DFT results

DD-RSH-CAM gives interstitial Al in 2H-MoSe2 (space group P63/mmc) (remark: a lower state may be missing; this method missed its lab check) a trap level E_t − E_v (+2/+1) of 0.34 eV and a trap depth E_c − E_t (+2/+1) of 1.05 eV.
HSE06+rVV10 on r2SCAN+rVV10 geometries gives one tantalum atom on an unsupported InSe monolayer with one selenium vacancy on the upper side (where it lands from above, in a periodic sheet of 63 atoms) a HOMO level, with the atom-side vacuum level as zero of -5.55 eV and a LUMO energy referenced to vacuum at the atom-bearing face of -4.20 eV.
rev-vdW-DF2//r2SCAN+rVV10 predicts that Pt(MeCp)Me3 adsorbed on amorphous InGaZnO4 with 6.9 OH per nm² (coverage 0.86 per nm², intact) (remark: not checked against measurements; one small patch, and a learned potential made the glass; the surface is metastable, as it has a lower form) has an adsorbate binding energy E_b (more negative = stronger binding) of -0.79 eV.
DFT (r2SCAN) gives a Zn atom (bonded to 4 O; 3.62 Å from the defect) at interstitial H (charge -1; as H on metal; nearest metals Zn at 1.8 Å, In at 1.9 Å, Zn at 2.9 Å, Ga at 3.0 Å and Zn at 3.2 Å) in amorphous 1:1:2 indium-gallium-zinc oxide (remark: such values missed their lab check; a learned potential made the glass; usually not the lowest form at this charge) a ⁶⁷Zn quadrupole coupling constant (C_Q) of 27.2 MHz and an electric field gradient asymmetry parameter of 0.23.